We ran r²SCAN+rVV10 on α-quartz SiO2(10-10) with 7.6 vicinal silanols per nm², after replacing 5.3 OH per nm² by F (lateral cell area of 1.31 nm²) and found that its number of severed backbonds in the slab cell is 0.

We ran r²SCAN+rVV10 on the 4H-SiC(0001) surface with every top-layer Si capped by one H, after 12.2 H per nm² are exchanged for I (lateral cell area of 0.98 nm²) (remark: a rebuilt layer, which a real surface needn't reach; on the hexagonally stacked one of this polytype's two terraces) and found that its number of severed backbonds in the slab cell is 6.

We ran r²SCAN+rVV10 on a rearranged configuration of a-Al₂O₃ with surface OH after HF adsorption at 3.6 molecules/nm² (lateral cell area of 1.11 nm²) (remark: a rebuilt layer, which a real surface needn't reach; one patch of a glass that a learned potential made) and found that its number of severed backbonds in the slab cell is 6.